{"formula": "rhombohedral potassium niobate", "case": "+1.6% biaxial strain in the (0001) plane", "xc": "PET-OMAD-S (machine-learned potential)", "softest optical mode frequency at q = 0 (negative if unstable) [cm⁻¹]": 159.8}
{"formula": "BST50 (BaSrTi2O6)", "sg": "P4/mmm", "xc": "PBE", "softest optical mode frequency at q = 0 (negative if unstable) [cm⁻¹]": -195.0}